DFT results

compound & system & theory & remark & Δγ$_{GB}$ (specific resistance change from the clean GB) [fΩ m²] & areal resistance [fΩ m²] & ⟨R⟩, average electron reflection probability [%] & Landauer G/A [×10¹⁵ S/m²] \\
\hline
Mo at the Σ9 symmetric tilt GB in fcc Ir with boundary plane (221) and tilt axis [1-10] & solute in place of Ir, solute density per area 4.51 nm⁻² & PBEsol + Landauer transport & the same calculation in r2SCAN missed its lab check on pure metals' clean boundaries; may not be converged & 0.217 & 0.827 & 62.0 & 0.7503 \\
Σ5 (001) twist bicrystal of bcc Mo with Mn at the interface & solute in place of Mo, solute density per area 1.01 nm⁻² & LDA + Landauer transport & the same calculation in r2SCAN missed its lab check on pure metals' clean boundaries; what a magnetic solute adds depends strongly on the functional; the functionals differ on the solute's moment; may not be converged; its magnetic state is unsure & 0.010 & 1.06 & 57.7 & 0.5452 \\